DFT results

[LDA] Pb2Mn2Te5 [P-3m1]: DOS near EF (about ±0.2 eV) = 0.399 states/eV per atom, spin polarization near the Fermi level = 59.15 %, largest local spin magnetic moment μ_spin = 3.793 Bohr magnetons
[r2SCAN] rock-salt VC [Fm-3m]: bulk modulus = 325 GPa
[PET-OMat-S (machine-learned potential)] Sn2CSiO8 [No. 5], (100) in-plane biaxial strain of +3%: strain energy Es = 3.424 meV per atom, half-trace of the in-plane stress tensor (compression negative) = 1.339 GPa
[SevenNet-0 (machine-learned potential)] In4O4SeS [P-6m2], -1% biaxial strain in the (0001) plane: volume per atom = 15.7 Å³/atom
[PBE+D4] Sr2SeSO2 [No. 9], +3% equibiaxial strain in (001), other strain components zero: strain energy Es = 14.81 meV per atom, half-trace of the in-plane stress tensor (compression negative) = 3.368 GPa
[PBE] PtSe2, sheet: average in-plane Young's modulus Y2D = 66.16 N/m
[PBEsol] WTi3Si4 [No. 25], -1.5% strain along [001], no Poisson relaxation: strain energy Es = 2.312 meV per atom, uniaxial stress (+ tensile, − compressive) = -3.340 GPa
[PBEsol] Li8SnO6 [R-3], +1% biaxial strain in the (10-10) plane (remark: doubtful): reciprocal of the direction-averaged inverse hole effective mass = 1.905 m_e